Calculated properties

F-43m InAs containing 5.6×10²⁰ cm⁻³ of Be_In defects (3.12% of In sites), ordered doping with neutral centers, lattice parameters constrained to undoped r2SCAN+rVV10 values, excluding spin-orbit coupling by HSE06 on r2SCAN geometries (remark: not checked against measurements) => free-hole density normalized to the dopant density (p/N<sub>dop</sub>) 1, calculated intrinsic band gap of the host material 0.381 eV
bare C54-TiSi2(001), C atom (in C2H6In; bonded to 3 H and In, and to Ti of the surface) of reacted InMe3 (split into C2H6In (on Si and Ti) and CH3 (on Si)), coverage 0.64 per nm² by RPBE ΔSCF on r2SCAN+rVV10 geometries (remark: not checked against measurements; the thin slab distorts; the surface is metastable, as it has a lower form; other products may be lower) => E<sub>B</sub>(C 1s) + Φ(adsorbate-free surface) − E<sub>B</sub>(C 1s, C bonded to 3 H and In in gas-phase InMe3) -1.71 eV
N-for-O substitution in amorphous In-Zn oxide with 2 In to every 1 Zn, on a fourfold-coordinated O site with Zn (1.96, 2.04 Å) and In (2.13, 2.20 Å) neighbors in the defect-free host by DD-PBE0 (remark: a learned potential made the glass; not checked against measurements, and a related check on crystals missed; one site in one model) => incorporation energy of ½N<sub>2</sub> into the O vacancy (initial charge 0, final charge -1, Fermi energy at the CBM, negative if exothermic) 0.69 eV, incorporation energy of ½N<sub>2</sub> into the O vacancy (initial charge +2, final charge -1, Fermi energy at the CBM, negative if exothermic) 0.75 eV
the reaction CH3NH* → CH2NH* + H* on Cu(111) by harmonic transition-state theory on RPBE//rev-vdW-DF2 => decadic logarithm of the forward rate coefficient in s⁻¹ at 200 °C 2.3, decadic logarithm of the forward rate coefficient in s⁻¹ at 300 °C 4.2, decadic logarithm of the forward rate coefficient in s⁻¹ at 400 °C 5.6, log10 of the reverse rate constant in s⁻¹ at 300 °C, per site at unit coverages 5.5